a-InGaZnO₄ model prepared by cooling at 3 K/ps, O atom (bonded to 2 In and 1 Zn; 2.87 Å from the defect) at an O vacancy holding two H (charge 0; as two H on metals; the missing O was bonded to 3 Ga; nearest metals Ga at 1.6 Å, Ga at 2.1 Å, Ga at 2.8 Å, Ga at 2.9 Å and Zn at 3.3 Å) by LAK on r2SCAN geometries (remark: such values missed their lab check; a learned potential made the glass; includes a lasting rearrangement of the glass) → ¹⁷O C_Q 4.17 MHz